{"compound": "gas-phase ion-pair formation e⁻ + Rh(acac)(C2H4) → Rh(C2H4)⁺ + acac⁻ + e⁻", "system": "acac: acetylacetonato", "method": "ωB97M-V//ωB97X-D3(BJ)", "remark": "not checked against measurements", "thermochemical reaction threshold ΔE(0 K) [eV]": 7.68}
{"compound": "gas-phase dissociative electron attachment e⁻ + HfCl3(NMe2) → HfCl3⁻ + NMe2", "method": "PBE0-D3(BJ)//ωB97X-D3(BJ)", "remark": "not checked against measurements", "thermochemical reaction threshold ΔE(0 K) [eV]": 2.90}